{"compound": "TaNbP2", "space_group": "Pc", "method": "WC", "remark": "doubtful: it includes the strain energy of another functional's geometry", "formation energy [eV/atom]": -1.06}